First-principles data

crystal & method & remark & E$_{m}$^[001] (Fe interstitial/interstitialcy) [eV] \\
\hline
grain boundary diffusion of Fe along the Σ5 (210)[001] symmetric tilt grain boundary in fcc Cu & DFT-PBEsol & the same calculation in r2SCAN missed its lab check & 0.74 \\